Relaxed structures from a DFT study of interstitial H near the interface of GeO2 on Ge(001)

They can include metastable forms and reference structures, such as a clean host or a free molecule. Learned potentials proposed many of the starting structures, and made any amorphous part.

A periodic cell (Ge124H7O63, net moment 1 μB), relaxed in r2SCAN:
194
Lattice="11.3532 0 0 0 11.3532 0 0.4811 -0.3806 28.5721" pbc="T T T"
H 4.288 9.269 0.012
O 4.994 4.835 0.099
O 5.775 0.579 0.569
O 3.165 2.821 0.801
O 8.558 8.232 0.771
H 11.085 5.521 0.969
Ge 7.197 1.379 1.294
Ge 1.997 7.422 1.263
Ge 9.743 9.475 1.292
Ge 1.957 1.661 1.421
Ge 3.809 9.158 1.442
Ge 4.269 4.031 1.501
Ge 10.167 4.415 1.484
Ge 7.433 7.116 1.646
Ge 0.172 8.392 2.637
Ge 8.589 11.2 2.62
Ge 0.17 2.806 2.694
Ge 2.931 5.637 2.736
Ge 3.031 11.175 2.681
Ge 5.903 2.791 2.82
Ge 5.686 8.364 2.798
Ge 8.727 5.603 3.016
Ge 10.06 1.321 4.011
Ge 4.469 1.254 4.137
Ge 1.501 9.871 4.131
Ge 7.125 9.87 4.098
Ge 1.537 4.205 4.182
Ge 7.247 4.175 4.305
Ge 4.387 6.918 4.259
Ge 10.204 7.056 4.261
Ge 0.103 -0.018 5.495
Ge 3.011 2.722 5.518
Ge 8.587 8.46 5.475
Ge 8.702 2.693 5.58
Ge 2.952 8.424 5.579
Ge 5.841 11.258 5.638
Ge 5.803 5.548 5.701
Ge 0.191 5.587 5.689
Ge 9.807 10.096 6.777
Ge 1.565 1.325 6.959
Ge 7.26 1.33 7.039
Ge 10.104 4.125 7.024
Ge 7.27 7.026 7.004
Ge 4.407 9.814 7.008
Ge 4.408 4.075 7.057
Ge 1.683 6.926 7.077
H 10.802 9.083 7.673
Ge 2.984 -0.107 8.389
Ge 0.191 2.726 8.436
Ge 8.68 5.572 8.403
Ge 5.84 8.405 8.439
Ge 8.624 -0.05 8.495
Ge 5.846 2.71 8.455
Ge 3.057 5.514 8.491
Ge 0.401 8.153 8.698
Ge 4.408 1.278 9.845
Ge 7.28 4.159 9.839
Ge 10.148 1.303 9.876
Ge 1.597 4.116 9.901
Ge 10.083 6.89 9.932
Ge 4.47 6.967 9.891
Ge 1.675 9.822 9.903
Ge 7.251 9.807 9.89
Ge 8.725 2.769 11.25
Ge 0.211 -0.151 11.283
Ge 5.793 -0.137 11.289
Ge 3.036 2.692 11.308
Ge 5.875 5.531 11.302
Ge 11.515 5.503 11.333
Ge 3.083 8.418 11.313
Ge 8.685 8.378 11.304
Ge 7.22 1.376 12.576
Ge 1.648 1.23 12.727
Ge 4.442 4.133 12.739
Ge 7.261 6.95 12.735
Ge 1.609 6.988 12.651
Ge 10.15 9.788 12.693
Ge 10.123 4.107 12.783
Ge 4.434 9.815 12.815
Ge 8.644 -0.056 13.89
Ge 0.24 2.64 14.11
Ge 2.988 5.581 14.094
Ge 0.252 8.365 14.14
Ge 5.872 2.705 14.15
Ge 8.703 5.579 14.171
Ge 5.825 8.342 14.178
Ge 3.018 -0.137 14.291
Ge 7.352 9.838 15.332
Ge 10.083 1.208 15.387
Ge 1.653 4.092 15.499
Ge 7.28 4.149 15.575
Ge 10.204 6.937 15.578
Ge 4.296 6.994 15.63
Ge 4.547 1.248 15.665
Ge 1.579 9.755 15.742
Ge 9.195 8.916 16.594
Ge 10.909 10.736 16.744
Ge 8.967 2.855 16.784
Ge 3.36 3.019 16.929
Ge 11.38 5.235 16.9
Ge 5.66 5.437 16.899
Ge 6.054 11.107 16.907
O 10.134 4.053 17.322
Ge 2.974 8.374 17.292
O 4.509 4.238 17.549
H 6.933 0.599 17.826
H 0.611 5.601 18.244
O 6.403 6.427 18.184
O 8.423 8.8 18.2
O 8.471 2.138 18.333
O 10.807 0.141 18.362
O 2.531 2.454 18.391
Ge 4.725 9.704 18.39
O 2.119 7.409 18.594
O 3.968 11.069 19.236
O 10.7 7.47 19.349
O 6.738 3.886 19.552
O 5.533 8.734 19.65
Ge 9.218 8.37 19.693
O 1.123 9.723 19.678
Ge 8.25 3.01 19.821
Ge 6.375 7.205 19.756
Ge 0.981 7.985 19.809
Ge 11.088 10.77 19.917
Ge 2.611 2.949 20.063
O 9.629 4.009 20.177
O 3.843 4.159 20.303
O 1.12 3.748 20.457
O 7.976 7.438 20.471
O 9.738 9.819 20.539
Ge 5.509 4.394 20.715
Ge 3.976 0.214 20.897
O 5.646 6.121 20.938
O 11.508 0.716 20.965
O 2.867 1.543 21.063
O 8.048 1.898 21.152
O 5.605 0.684 21.325
Ge 10.958 3.889 21.303
O 1.267 7.579 21.486
O 3.5 10.211 21.876
Ge 6.578 1.9 22.104
O 10.894 5.423 22.087
O 5.887 3.511 22.18
Ge 11.227 1.085 22.647
O 10.684 2.739 22.581
O 5.684 8.406 22.572
Ge 0.429 6.728 22.782
O 10.035 -0.014 23.235
Ge 4.418 9.491 23.168
O 3.394 2.829 23.582
O 10.447 7.566 23.6
O 1.276 0.96 23.686
O 6.991 1.512 23.736
O 7.704 6.424 23.699
Ge 6.114 7.175 23.771
O 1.7 6.248 23.891
H 3.917 3.536 23.98
O 4.671 6.139 23.96
O 3.22 8.623 24.099
O 5.017 10.824 24.131
Ge 3.185 6.935 24.547
Ge 6.555 0.089 24.639
Ge 2.096 2.225 24.574
Ge 9.239 6.734 24.596
O 7.915 10.339 24.623
Ge 9.514 -0.286 24.889
O 0.982 3.537 24.854
O 10.04 5.252 25.081
O 6.025 8.24 25.175
O 10.478 9.777 25.538
H 9.491 0.964 25.742
Ge 11.231 4.306 25.95
O 2.802 1.518 26.007
O 8.735 7.632 26.028
O 6.41 0.677 26.281
O 3.085 6.707 26.28
Ge 7.092 8.022 26.528
O 1.7 10.18 26.464
O 10.364 3.008 26.762
O 11.797 7.719 26.88
Ge 11.523 9.438 26.867
Ge 2.647 0.151 27.065
O 0.855 5.091 27.18
O 6.38 6.621 27.283
Ge 1.721 6.618 27.407
O 6.906 9.463 27.504
O 4.188 10.773 27.455
Ge 5.927 10.94 27.547
O 8.095 4.358 27.613
Ge 9.341 3.244 28.18
Ge 6.94 5.414 28.426
O 10.807 9.911 28.398
O 1.765 0.656 28.489
O 8.597 1.67 28.503

A periodic cell (Ge124H7O63, charge -1), relaxed in r2SCAN:
194
Lattice="11.3532 0 0 0 11.3532 0 0.4811 -0.3806 28.5721" pbc="T T T"
H 4.271 9.267 0.015
O 4.985 4.822 0.104
O 5.753 0.572 0.562
O 3.157 2.811 0.802
O 8.55 8.212 0.77
H 11.067 5.51 0.956
Ge 1.977 7.406 1.243
Ge 7.179 1.368 1.295
Ge 9.736 9.455 1.296
Ge 1.959 1.649 1.446
Ge 3.786 9.135 1.444
Ge 4.255 4.023 1.511
Ge 10.156 4.402 1.482
Ge 7.426 7.105 1.665
Ge 0.169 8.376 2.639
Ge 8.58 11.19 2.616
Ge 0.16 2.795 2.697
Ge 2.915 5.633 2.74
Ge 3.04 11.16 2.685
Ge 5.894 2.784 2.827
Ge 5.675 8.366 2.792
Ge 8.724 5.589 3.021
Ge 10.051 1.304 4.016
Ge 4.462 1.246 4.145
Ge 1.499 9.862 4.131
Ge 7.115 9.861 4.096
Ge 1.527 4.194 4.186
Ge 7.242 4.162 4.313
Ge 4.383 6.91 4.259
Ge 10.197 7.049 4.264
Ge 0.101 -0.024 5.488
Ge 3.009 2.717 5.514
Ge 8.58 8.463 5.465
Ge 8.705 2.684 5.583
Ge 2.951 8.417 5.58
Ge 5.845 11.255 5.642
Ge 5.802 5.543 5.703
Ge 0.193 5.587 5.697
Ge 9.808 10.08 6.768
Ge 1.562 1.317 6.957
Ge 7.266 1.324 7.045
Ge 10.105 4.122 7.029
Ge 7.272 7.023 7.002
Ge 4.409 9.811 7.01
Ge 4.4 4.067 7.061
Ge 1.681 6.931 7.091
H 10.798 9.086 7.672
Ge 2.989 -0.106 8.393
Ge 0.204 2.731 8.436
Ge 8.692 5.581 8.409
Ge 5.849 8.406 8.44
Ge 8.642 -0.052 8.486
Ge 5.856 2.716 8.451
Ge 3.068 5.529 8.491
Ge 0.407 8.172 8.698
Ge 4.423 1.28 9.845
Ge 7.293 4.161 9.839
Ge 10.161 1.305 9.874
Ge 1.61 4.128 9.902
Ge 10.104 6.895 9.938
Ge 4.479 6.976 9.899
Ge 1.69 9.818 9.912
Ge 7.264 9.813 9.888
Ge 0.229 -0.146 11.286
Ge 5.813 -0.127 11.29
Ge 3.053 2.7 11.304
Ge 8.746 2.78 11.25
Ge 5.892 5.539 11.301
Ge 11.538 5.518 11.336
Ge 3.112 8.439 11.324
Ge 8.703 8.386 11.302
Ge 7.24 1.385 12.576
Ge 1.667 1.238 12.728
Ge 4.458 4.142 12.739
Ge 1.629 7.005 12.655
Ge 7.278 6.96 12.734
Ge 10.164 9.795 12.697
Ge 10.144 4.119 12.787
Ge 4.455 9.832 12.832
Ge 8.664 -0.043 13.894
Ge 0.263 2.653 14.11
Ge 5.894 2.718 14.148
Ge 3.007 5.594 14.094
Ge 0.27 8.379 14.147
Ge 8.724 5.594 14.169
Ge 5.852 8.357 14.182
Ge 3.042 -0.116 14.298
Ge 7.375 9.849 15.34
Ge 10.107 1.22 15.389
Ge 1.674 4.104 15.501
Ge 7.299 4.164 15.573
Ge 10.219 6.95 15.585
Ge 4.318 7.005 15.63
Ge 4.569 1.269 15.672
Ge 1.596 9.776 15.747
Ge 9.217 8.932 16.604
Ge 8.988 2.87 16.778
Ge 10.928 10.755 16.76
Ge 3.388 3.046 16.934
Ge 11.398 5.245 16.899
Ge 5.682 5.452 16.903
Ge 6.069 11.117 16.91
O 10.158 4.058 17.337
Ge 2.985 8.38 17.286
O 4.524 4.271 17.577
H 6.941 0.595 17.847
H 0.63 5.609 18.244
O 6.44 6.428 18.194
O 8.432 8.82 18.21
O 8.474 2.146 18.324
O 10.816 0.166 18.38
O 2.559 2.464 18.395
Ge 4.734 9.708 18.383
O 2.134 7.418 18.6
O 3.969 11.067 19.237
O 10.706 7.48 19.348
O 6.725 3.875 19.551
Ge 9.226 8.382 19.698
O 5.54 8.739 19.651
O 1.129 9.732 19.676
Ge 8.241 3.004 19.815
Ge 6.389 7.215 19.759
Ge 0.988 7.994 19.804
Ge 11.097 10.779 19.925
Ge 2.615 2.956 20.066
O 9.614 4.008 20.18
O 3.831 4.178 20.33
O 1.111 3.736 20.449
O 7.985 7.453 20.483
O 9.751 9.825 20.552
Ge 5.506 4.4 20.715
Ge 3.971 0.211 20.896
O 5.66 6.125 20.939
O 11.523 0.715 20.983
O 2.877 1.552 21.068
O 8.039 1.89 21.146
O 5.601 0.673 21.333
Ge 10.951 3.887 21.295
O 1.26 7.594 21.486
O 3.484 10.213 21.878
Ge 6.571 1.898 22.102
O 10.887 5.431 22.059
O 5.885 3.511 22.177
O 10.675 2.742 22.577
O 5.669 8.411 22.57
Ge 11.226 1.09 22.659
Ge 0.419 6.728 22.77
O 10.025 0.001 23.244
Ge 4.398 9.487 23.17
O 3.39 2.83 23.607
O 10.435 7.56 23.592
O 1.279 0.958 23.689
O 6.973 1.513 23.737
O 7.69 6.425 23.675
Ge 6.099 7.172 23.76
O 4.66 6.13 23.936
O 1.693 6.229 23.863
H 3.913 3.534 24.01
O 3.205 8.609 24.095
O 4.996 10.821 24.133
Ge 3.171 6.916 24.536
Ge 6.536 0.086 24.637
Ge 2.085 2.224 24.59
Ge 9.221 6.725 24.581
O 7.895 10.337 24.601
O 0.947 3.52 24.837
Ge 9.489 -0.287 24.891
O 10.005 5.227 25.039
O 6.009 8.221 25.173
O 10.446 9.771 25.536
H 9.455 0.958 25.751
Ge 11.187 4.285 25.929
O 2.777 1.531 26.034
O 8.716 7.615 26.016
O 6.398 0.67 26.279
O 3.066 6.655 26.258
O 1.666 10.205 26.439
Ge 7.076 8.006 26.53
O 10.319 2.989 26.74
O 11.802 7.71 26.796
Ge 11.511 9.424 26.85
Ge 2.63 0.147 27.077
O 0.8 5.077 27.154
O 6.367 6.613 27.296
Ge 1.691 6.593 27.389
O 4.175 10.751 27.417
O 6.905 9.461 27.485
Ge 5.911 10.928 27.544
O 8.078 4.356 27.609
Ge 9.32 3.236 28.179
Ge 6.929 5.406 28.443
O 10.81 9.872 28.392
O 1.765 0.63 28.513
O 8.57 1.664 28.498

A periodic cell (Ge124H7O63, charge +1), relaxed in r2SCAN:
194
Lattice="11.3532 0 0 0 11.3532 0 0.4811 -0.3806 28.5721" pbc="T T T"
H 4.358 9.256 0.034
O 5.018 4.81 0.092
O 5.796 0.547 0.575
O 3.167 2.807 0.801
O 8.604 8.208 0.76
H 11.166 5.403 1.008
Ge 2.037 7.414 1.248
Ge 7.219 1.35 1.29
Ge 9.772 9.462 1.284
Ge 1.976 1.622 1.4
Ge 4.29 4.005 1.488
Ge 10.189 4.339 1.499
Ge 3.87 9.143 1.459
Ge 7.473 7.09 1.617
Ge 0.207 8.379 2.622
Ge 8.609 11.17 2.628
Ge 0.178 2.708 2.707
Ge 2.949 5.615 2.712
Ge 3.068 11.161 2.672
Ge 5.926 2.771 2.81
Ge 5.761 8.341 2.811
Ge 8.754 5.578 3
Ge 4.501 1.233 4.133
Ge 10.075 1.242 4.068
Ge 1.564 4.144 4.132
Ge 1.52 9.871 4.111
Ge 4.434 6.878 4.222
Ge 10.226 7.04 4.237
Ge 7.195 9.841 4.15
Ge 7.272 4.153 4.293
Ge 3.032 2.701 5.509
Ge 3.032 8.451 5.5
Ge 8.713 2.673 5.584
Ge 0.176 5.504 5.608
Ge 8.675 8.431 5.555
Ge 0.128 11.249 5.574
Ge 5.864 11.241 5.642
Ge 5.826 5.525 5.693
Ge 1.863 6.754 6.813
Ge 1.573 1.329 6.956
Ge 7.28 1.307 7.046
Ge 4.43 4.056 7.046
Ge 10.1 4.112 7.034
Ge 7.266 7.015 7.001
Ge 4.418 9.816 7.019
Ge 10.008 9.896 7.013
H 0.838 7.646 7.757
Ge 2.982 -0.087 8.381
Ge 0.182 2.715 8.439
Ge 8.657 5.568 8.398
Ge 5.848 8.41 8.442
Ge 8.648 -0.077 8.507
Ge 5.858 2.691 8.467
Ge 3.076 5.491 8.507
Ge 11.258 8.636 8.695
Ge 7.258 4.171 9.847
Ge 4.388 1.295 9.855
Ge 10.119 1.325 9.894
Ge 1.561 4.128 9.897
Ge 9.998 6.94 9.93
Ge 4.457 6.993 9.888
Ge 7.225 9.832 9.907
Ge 1.623 9.89 9.891
Ge 5.762 -0.115 11.297
Ge 11.537 -0.099 11.317
Ge 3.01 2.719 11.312
Ge 8.696 2.792 11.26
Ge 5.844 5.547 11.308
Ge 11.495 5.562 11.303
Ge 3.018 8.425 11.283
Ge 8.62 8.401 11.346
Ge 7.192 1.396 12.585
Ge 4.416 4.152 12.748
Ge 1.579 7.008 12.66
Ge 10.122 9.809 12.703
Ge 1.625 1.275 12.75
Ge 10.093 4.159 12.762
Ge 7.209 6.964 12.763
Ge 4.377 9.835 12.789
Ge 8.614 -0.034 13.897
Ge 11.56 2.694 14.11
Ge 2.96 5.6 14.099
Ge 11.577 8.386 14.147
Ge 5.844 2.723 14.159
Ge 8.674 5.604 14.182
Ge 5.764 8.367 14.177
Ge 2.985 -0.115 14.294
Ge 7.309 9.861 15.325
Ge 10.052 1.244 15.38
Ge 1.623 4.123 15.513
Ge 7.251 4.167 15.581
Ge 4.258 7.016 15.64
Ge 10.176 6.964 15.588
Ge 4.519 1.264 15.671
Ge 1.55 9.777 15.745
Ge 9.158 8.946 16.588
Ge 10.879 10.767 16.736
Ge 8.935 2.875 16.792
Ge 3.33 3.034 16.935
Ge 11.349 5.263 16.918
Ge 5.633 5.459 16.901
Ge 6.026 11.126 16.914
O 10.094 4.086 17.315
Ge 2.945 8.402 17.3
O 4.488 4.25 17.537
H 6.915 0.623 17.819
O 6.374 6.45 18.182
O 8.395 8.832 18.194
O 8.452 2.148 18.335
H 0.575 5.62 18.265
O 10.789 0.163 18.354
O 2.507 2.47 18.396
Ge 4.704 9.722 18.402
O 2.085 7.428 18.582
O 3.956 11.091 19.243
O 10.674 7.5 19.338
O 6.746 3.911 19.56
Ge 9.193 8.399 19.688
O 5.505 8.745 19.655
O 1.103 9.744 19.674
Ge 8.248 3.018 19.831
Ge 6.353 7.219 19.762
Ge 0.954 8.007 19.807
Ge 11.07 10.795 19.913
Ge 2.605 2.958 20.073
O 9.643 3.998 20.17
O 3.853 4.154 20.293
O 1.128 3.776 20.476
O 7.957 7.459 20.463
O 9.715 9.848 20.529
Ge 5.511 4.402 20.724
Ge 3.969 0.228 20.909
O 5.634 6.132 20.943
O 11.489 0.743 20.958
O 2.849 1.549 21.068
O 8.044 1.906 21.16
O 5.598 0.703 21.328
Ge 10.959 3.896 21.313
O 1.252 7.591 21.477
O 3.504 10.215 21.879
Ge 6.575 1.91 22.114
O 10.878 5.436 22.085
O 5.892 3.526 22.19
Ge 11.229 1.094 22.649
O 10.694 2.752 22.599
O 5.696 8.408 22.57
Ge 0.429 6.732 22.777
O 10.045 -0.016 23.234
Ge 4.426 9.49 23.165
O 3.417 2.812 23.577
O 10.457 7.567 23.613
O 1.279 0.961 23.686
O 6.991 1.515 23.744
O 7.715 6.417 23.698
Ge 6.124 7.171 23.763
O 1.707 6.246 23.876
H 3.936 3.525 23.97
O 4.681 6.134 23.951
O 3.229 8.619 24.092
O 5.022 10.818 24.138
Ge 3.193 6.929 24.53
Ge 6.561 0.085 24.639
Ge 2.116 2.217 24.57
Ge 9.25 6.721 24.595
O 7.923 10.338 24.623
Ge 9.521 -0.287 24.886
O 1.025 3.544 24.873
O 10.057 5.241 25.087
O 6.034 8.23 25.172
O 10.481 9.775 25.547
H 9.5 0.963 25.738
O 2.829 1.495 25.995
Ge 11.253 4.3 25.953
O 8.748 7.615 26.031
O 6.418 0.663 26.288
O 3.091 6.702 26.267
Ge 7.104 8.006 26.519
O 1.72 10.154 26.454
O 10.397 2.99 26.764
O 11.797 7.716 26.909
Ge 11.534 9.438 26.866
Ge 2.67 0.127 27.047
O 0.858 5.092 27.2
O 6.394 6.599 27.273
Ge 1.734 6.616 27.393
O 6.919 9.438 27.509
O 4.202 10.749 27.478
Ge 5.943 10.917 27.545
O 8.126 4.33 27.619
Ge 9.366 3.208 28.175
Ge 6.96 5.392 28.406
O 10.829 9.918 28.404
O 1.781 0.631 28.471
O 8.619 1.634 28.499

A periodic cell (Ge124H7O63, net moment 1 μB), relaxed in r2SCAN:
194
Lattice="11.3532 0 0 0 11.3532 0 0.4811 -0.3806 28.5721" pbc="T T T"
H 4.342 9.26 0.043
O 4.989 4.785 0.073
O 5.759 0.544 0.57
O 8.562 8.162 0.749
O 3.149 2.78 0.792
H 11.133 5.383 1.002
Ge 2.006 7.421 1.241
Ge 7.19 1.34 1.285
Ge 9.734 9.42 1.267
Ge 1.956 1.611 1.426
Ge 4.256 3.994 1.48
Ge 10.165 4.317 1.509
Ge 3.849 9.138 1.467
Ge 7.43 7.065 1.64
Ge 0.179 8.375 2.628
Ge 8.581 11.137 2.592
Ge 0.162 2.705 2.733
Ge 2.9 5.603 2.691
Ge 3.045 11.147 2.692
Ge 5.898 2.762 2.805
Ge 5.715 8.316 2.837
Ge 8.73 5.558 3.007
Ge 10.056 1.182 4.031
Ge 4.481 1.228 4.141
Ge 7.174 9.826 4.141
Ge 1.51 9.851 4.134
Ge 1.533 4.165 4.165
Ge 4.34 6.866 4.227
Ge 10.208 7.018 4.238
Ge 7.247 4.132 4.296
Ge 8.696 2.609 5.527
Ge 3.01 2.704 5.511
Ge 8.68 8.436 5.543
Ge 5.764 5.51 5.648
Ge 2.946 8.391 5.559
Ge 0.106 11.227 5.573
Ge 5.85 11.223 5.638
Ge 0.191 5.562 5.664
Ge 10.102 4.037 6.935
Ge 7.2 7.015 6.919
Ge 1.565 1.315 6.957
Ge 7.281 1.278 7.04
Ge 4.398 9.794 7.003
Ge 10.063 9.823 7.038
Ge 4.387 4.074 7.051
Ge 1.602 6.976 7.069
Ge 8.396 5.289 8.095
Ge 2.989 -0.1 8.381
Ge 0.179 2.718 8.438
Ge 5.823 2.663 8.447
Ge 5.844 8.398 8.44
Ge 0.206 8.452 8.437
Ge 8.686 -0.11 8.485
Ge 3.021 5.552 8.474
H 9.389 6.229 9.125
Ge 7.212 4.109 9.841
Ge 1.625 9.854 9.842
Ge 4.389 1.274 9.851
Ge 10.135 1.307 9.883
Ge 1.586 4.14 9.886
Ge 4.454 6.979 9.882
Ge 7.254 9.822 9.889
Ge 10.302 7.193 10.105
Ge 8.73 2.796 11.239
Ge 0.217 -0.118 11.285
Ge 5.794 -0.12 11.284
Ge 3.03 2.72 11.301
Ge 5.867 5.558 11.294
Ge 3.046 8.444 11.269
Ge 0.232 5.569 11.36
Ge 8.674 8.465 11.377
Ge 7.223 1.405 12.571
Ge 1.645 1.266 12.729
Ge 4.443 4.158 12.742
Ge 1.655 7.024 12.697
Ge 7.259 6.971 12.74
Ge 10.158 9.859 12.739
Ge 10.12 4.17 12.755
Ge 4.409 9.838 12.783
Ge 8.65 0.016 13.919
Ge 0.242 2.7 14.095
Ge 5.876 2.729 14.144
Ge 3.025 5.614 14.127
Ge 0.26 8.401 14.15
Ge 8.705 5.612 14.179
Ge 5.811 8.377 14.164
Ge 3.017 -0.106 14.285
Ge 7.345 9.879 15.319
Ge 10.094 1.277 15.401
Ge 1.653 4.13 15.508
Ge 7.283 4.17 15.576
Ge 10.208 6.978 15.581
Ge 4.55 1.277 15.662
Ge 4.32 7.033 15.657
Ge 1.585 9.791 15.748
Ge 9.191 8.959 16.585
Ge 10.912 10.781 16.739
Ge 8.977 2.903 16.805
Ge 6.054 -0.217 16.909
Ge 3.366 3.05 16.927
Ge 11.382 5.28 16.91
Ge 5.678 5.465 16.908
Ge 2.98 8.412 17.299
O 10.115 4.126 17.351
O 4.513 4.271 17.548
H 6.939 0.629 17.821
H 0.627 5.65 18.247
O 6.445 6.423 18.203
O 8.424 8.839 18.194
O 8.477 2.162 18.342
O 10.808 0.176 18.361
O 2.558 2.463 18.392
Ge 4.733 9.732 18.397
O 2.127 7.447 18.599
O 3.98 11.094 19.248
O 10.705 7.511 19.338
O 6.723 3.881 19.562
O 5.535 8.744 19.646
Ge 9.22 8.405 19.685
O 1.126 9.761 19.679
Ge 8.241 3.019 19.837
Ge 6.387 7.221 19.763
Ge 0.983 8.023 19.811
Ge 11.089 10.805 19.917
Ge 2.614 2.963 20.063
O 9.615 4.021 20.192
O 3.837 4.181 20.318
O 1.11 3.753 20.428
O 7.986 7.471 20.473
O 9.738 9.853 20.534
Ge 5.505 4.409 20.727
Ge 3.974 0.23 20.912
O 5.659 6.136 20.945
O 11.501 0.75 20.968
O 2.862 1.56 21.069
O 8.041 1.91 21.171
O 5.6 0.7 21.346
Ge 10.961 3.904 21.297
O 1.264 7.618 21.488
O 3.499 10.218 21.878
Ge 6.571 1.918 22.124
O 10.904 5.451 22.053
O 5.883 3.532 22.195
O 10.705 2.77 22.593
O 5.691 8.416 22.573
Ge 11.227 1.108 22.655
Ge 0.437 6.741 22.774
O 10.022 0.019 23.231
Ge 4.416 9.491 23.168
O 3.411 2.805 23.609
O 10.457 7.564 23.609
O 1.272 0.962 23.696
O 7.714 6.425 23.689
O 6.972 1.53 23.759
Ge 6.123 7.175 23.763
O 4.683 6.135 23.943
O 1.715 6.236 23.861
H 3.931 3.516 24.004
O 3.223 8.614 24.093
O 5.006 10.824 24.137
Ge 3.193 6.922 24.532
Ge 6.543 0.092 24.644
Ge 2.101 2.216 24.594
Ge 9.247 6.723 24.594
O 7.905 10.347 24.605
Ge 9.5 -0.278 24.881
O 1.002 3.539 24.875
O 10.042 5.233 25.07
O 6.032 8.226 25.176
O 10.464 9.777 25.514
H 9.475 0.962 25.748
O 2.794 1.502 26.031
Ge 11.228 4.295 25.957
O 8.741 7.616 26.028
O 6.4 0.657 26.293
O 3.085 6.675 26.262
O 1.686 10.166 26.44
Ge 7.096 7.995 26.53
O 10.367 2.987 26.761
O 11.797 7.701 26.812
Ge 11.511 9.418 26.836
Ge 2.642 0.117 27.066
O 0.835 5.09 27.196
O 6.386 6.586 27.273
Ge 1.715 6.616 27.386
O 4.18 10.722 27.441
O 6.914 9.438 27.503
Ge 5.918 10.905 27.546
O 8.108 4.329 27.622
Ge 9.34 3.197 28.182
Ge 6.931 5.374 28.419
O 10.793 9.861 28.375
O 1.762 0.594 28.501
O 8.581 1.626 28.483
